Simulation summary

We ran r2SCAN meta-GGA on Sr₂CuZn₃Ge₄ (P-4m2, no. 115) and found that its absorption of a small sphere in water (400 to 700 nm) is 15 μm²/μm³ and its absorption of a small sphere in water (700 to 1350 nm) is 6.3 μm²/μm³.
We ran r2SCAN meta-GGA on PtSbSe (P2₁3, no. 198) and found that its absorption of a small sphere in water (400 to 700 nm) is 11 μm²/μm³ and its absorption of a small sphere in water (700 to 1350 nm) is 9.2 μm²/μm³.
We ran r2SCAN meta-GGA on Sr₄PdPt (P4/mmm, no. 123) and found that its absorption of a small sphere in water (400 to 700 nm) is 45 μm²/μm³ and its absorption of a small sphere in water (700 to 1350 nm) is 5.3 μm²/μm³.
When CaPt2Zn4 (P42/mnm) is calculated with r2SCAN meta-GGA, the absorption of a small sphere in water (400 to 700 nm) is 20 μm²/μm³ and the absorption of a small sphere in water (700 to 1350 nm) is 5.6 μm²/μm³.
We ran r2SCAN meta-GGA on Sc₃Mg₄Au₄ (Immm, no. 71) and found that its absorption of a small sphere in water (400 to 700 nm) is 25 μm²/μm³ and its absorption of a small sphere in water (700 to 1350 nm) is 4.6 μm²/μm³.
We ran r2SCAN meta-GGA on MgPt6Sb (P4/mmm) and found that its absorption of a small sphere in water (400 to 700 nm) is 9.7 μm²/μm³ and its absorption of a small sphere in water (700 to 1350 nm) is 2.7 μm²/μm³.
When RhGaGe (Ima2, no. 46) is calculated with r2SCAN meta-GGA, the absorption of a small sphere in water (400 to 700 nm) is 17 μm²/μm³ and the absorption of a small sphere in water (700 to 1350 nm) is 4.9 μm²/μm³.
We ran r2SCAN meta-GGA on MgTiPd (P4/nmm, no. 129) and found that its absorption of a small sphere in water (400 to 700 nm) is 15 μm²/μm³ and its absorption of a small sphere in water (700 to 1350 nm) is 4.5 μm²/μm³.
When Ba₂LaAl₂Sb₄ (C2/m, no. 12) is calculated with r²SCAN+rVV10, the absorption of a small sphere in water (400 to 700 nm) is 8.9 μm²/μm³ and the absorption of a small sphere in water (700 to 1350 nm) is 5.0 μm²/μm³.
We ran r2SCAN meta-GGA on Mg₃CuSn (Pmma, no. 51) and found that its absorption of a small sphere in water (400 to 700 nm) is 8.8 μm²/μm³ and its absorption of a small sphere in water (700 to 1350 nm) is 2.6 μm²/μm³.
We ran r2SCAN meta-GGA on PtAu₅ (C2/m, no. 12) and found that its absorption of a small sphere in water (400 to 700 nm) is 23 μm²/μm³ and its absorption of a small sphere in water (700 to 1350 nm) is 4.2 μm²/μm³.
We ran r2SCAN meta-GGA on MgPt₄CuAl₂ (R-3m, no. 166) and found that its absorption of a small sphere in water (400 to 700 nm) is 24 μm²/μm³ and its absorption of a small sphere in water (700 to 1350 nm) is 4.8 μm²/μm³.